With HSE06 ΔSCF on r2SCAN geometries, we obtain for an O atom (of a hydroxyl; neighbours Zn at 1.95 Å (which has 4 O), Zn at 2.03 Å (5 O), In at 2.40 Å (5 O); H at 0.970 Å; 0.97 Å from the defect) at interstitial H (charge -1; as a hydroxyl; nearest metals Zn at 2.5 Å, Zn at 2.5 Å, In at 2.7 Å, Ga at 2.7 Å and Zn at 3.2 Å) in amorphous In-Ga-Zn-O (In:Ga:Zn = 2:1:3) (remark: a learned potential made the glass; it may ionize in a larger cell; metals trap two of the electrons, and in HSE06 such forms are almost never as stable as charge +1; without the cell's charged background, about 0.2 eV higher per unit of positive charge) an O 1s core-level binding energy shift relative to the O average in the defect-free film of 1.88 eV.

With r2SCAN ΔSCF, we obtain for the Y_{Al}-O_{i} associate in alpha-aluminum(III) oxide (space group R-3c) (charge 0, atom: O with 1 O at 1.43 Å, 1 Al at 1.72 Å and 1 Y at 2.36 Å, part of the defect) (remark: such values missed their lab check) a ΔEB(O 1s) relative to the perfect crystal of 1.18 eV, an initial-state contribution to the O 1s core-level shift relative to the perfect crystal of 1.25 eV and a core-hole screening component of the oxygen 1s XPS chemical shift vs. the defect-free crystal of -0.07 eV.

Calculations on an O atom (neighbours Zn at 1.89 Å (which has 4 O), Zn at 1.89 Å (4 O), Zn at 1.94 Å (4 O); 2.55 Å from the defect) at interstitial H (charge -1; as H on metal; nearest metals Zn at 1.6 Å, Zn at 1.7 Å, Zn at 2.4 Å, Zn at 2.4 Å and Zn at 3.0 Å) in amorphous Ga-Zn oxide (Ga:Zn = 1:5) with HSE06 ΔSCF on r2SCAN geometries (remark: not checked against measurements; a learned potential made the glass; usually not the lowest form at this charge; without the cell's charged background, about 0.2 eV higher per unit of positive charge) yield an O 1s core-level binding energy shift relative to the O average in the defect-free film of -1.07 eV.

With HSE06 ΔSCF on r2SCAN geometries, we obtain for an O atom (neighbours Ga at 1.83 Å (which has 5 O), Zn at 1.86 Å (4 O), Zn at 2.01 Å (4 O); 2.68 Å from the defect) at an O vacancy holding one H (charge -1; as H on metal; the missing O was bonded to 4 Zn; nearest metals Zn at 1.7 Å, Zn at 2.0 Å, Zn at 2.3 Å, Zn at 2.7 Å and Zn at 3.3 Å) in amorphous Ga-Zn mixed oxide with a molar Ga-to-Zn ratio of 1:2 (remark: not checked against measurements; a learned potential made the glass; it may ionize in a larger cell; metals trap two of the electrons, and in HSE06 such forms are almost never as stable as charge +1; includes a lasting rearrangement of the glass; without the cell's charged background, about 0.2 eV higher per unit of positive charge) an O 1s core-level binding energy shift relative to the O average in the defect-free film of -0.22 eV.

With r2SCAN ΔSCF on HSE06 geometries, we obtain for an O atom (bonded to 1 Al at 1.72 Å and 2 Zn at 1.89 to 1.90 Å; bonded to the added Zn; 0.3 Å into the amorphous InGaZn4O7 from the interface) at Zn on Al's site (charge -1; 0.2 Å into the amorphous InGaZn4O7 from the interface) in a stack of all-amorphous Al2O3-on-InGaZn4O7 stack (remark: atoms' shifts narrowly missed their lab check; one small model of the interface) a core-level shift (CLS) of O 1s from its mean binding energy inside the pristine (defect-free) amorphous InGaZn4O7 of -0.58 eV.

Calculations on an O atom (bonded to 2 Si at 1.62 to 1.66 Å with an angle of 129°; 5.2 Å from the defect's centre; 0.8 Å into the amorphous SiO2 from the interface) at interstitial H (charge 0; spin moment 1 μB; 0.9 Å into the amorphous SiO2 from the interface) in a stack of SiO2 on Si0.75Ge0.25(001) strained to Si with r2SCAN ΔSCF on HSE06 geometries (remark: atoms' shifts narrowly missed their lab check; one small model of the interface; the alloy is an ordered stand-in; the mean of any spin-split line) yield a XPS binding-energy shift of O 1s from the same atom's defect-free value of -0.06 eV.

Calculations on an O atom (bonded to 3 Hf at 2.02 to 2.09 Å; 2.5 Å from the defect's centre; 3.3 Å into the monoclinic HfO2 from the interface) at an O vacancy (charge -1; spin moment 1 μB; 2.5 Å into the monoclinic HfO2 from the interface) in a stack of interface model of monoclinic HfO2(001) on a-SiO2 with HSE06 ΔSCF (remark: atoms' shifts narrowly missed their lab check; one small model of the interface; the mean of any spin-split line) yield an O 1s core-level shift (CLS) referenced to the mean binding energy within the m-HfO2 in the absence of the defect of -0.61 eV.

Calculations on the Ga_{Mg}-Na_{Mg} associate in rocksalt magnesium monoxide (charge 0, atom: O with 1 Ga at 2.00 Å, 4 Mg at 2.02 to 2.20 Å and 1 Na at 2.22 Å, 2.0 Å from the defect) with r2SCAN ΔSCF (remark: such values missed their lab check) yield a ΔEB(O 1s) relative to the perfect crystal of 0.04 eV, an initial-state contribution to the O 1s core-level shift relative to the perfect crystal of 0.24 eV and a core-hole screening component of the oxygen 1s XPS chemical shift vs. the defect-free crystal of -0.20 eV.

Calculations on Nb on Hf's site next to interstitial N in monoclinic HfO2 (space group P21/c) (charge +2, atom: O with 1 N at 1.44 Å, 2 Hf at 2.16 to 2.41 Å and 1 Nb at 2.19 Å, 1.4 Å from the defect) with HSE06 ΔSCF on r2SCAN geometries (remark: such values missed their lab check) yield a ΔEB(O 1s) relative to the same site in the perfect lattice of 2.98 eV and an O 1s core-level binding energy shift relative to the average over O sites in the perfect crystal of 2.72 eV.

With r2SCAN ΔSCF on r2SCAN+rVV10 geometries, we obtain for an O atom (in HO2; bonded to O, and to C of the surface) of reacted O2 (turned into HO2 (with H from the slab, on C)) on hydrogen-terminated 4H-SiC(000-1) with a single C–H bond on every outermost C atom (coverage 1.02 per nm²) (remark: not checked against measurements; other products may be lower; less sure, as electrons probably drifted into a level that the hole pulls down) an O 1s chemical shift referenced to the oxygen atom bonded to 2 H in the free H2O molecule of -3.40 eV and a final-state contribution to the O 1s core-level shift relative to O bonded to 2 H in gas-phase H2O of -4.40 eV.

With LAK ΔSCF on r2SCAN geometries, we obtain for an O atom (neighbours Ga at 1.87 Å (which has 5 O), In at 2.22 Å (6 O), In at 2.24 Å (5 O), In at 2.28 Å (5 O); 2.54 Å from the defect) at interstitial H (charge -1; as H on metal; nearest metals In at 1.8 Å, Ga at 2.4 Å, Ga at 2.9 Å, In at 2.9 Å and Zn at 3.0 Å) in amorphous In-Ga-Zn-O (In:Ga:Zn = 3:2:1) (remark: not checked against measurements; a learned potential made the glass; usually not the lowest form at this charge; without the cell's charged background, about 0.2 eV higher per unit of positive charge) an O 1s core-level binding energy shift relative to the O average in the defect-free film of 0.19 eV.

Calculations on an O atom (bonded to 3 Hf at 2.04 to 2.21 Å; 1.8 Å into the amorphous HfO2 from the interface) in a stack of all-amorphous HfO2-on-InGaZn4O7 stack with r2SCAN ΔSCF on HSE06 geometries (remark: atoms' shifts narrowly missed their lab check; one small model of the interface) yield a core-level shift (CLS) of O 1s from its mean binding energy at interior sites of the amorphous HfO2 of 0.08 eV.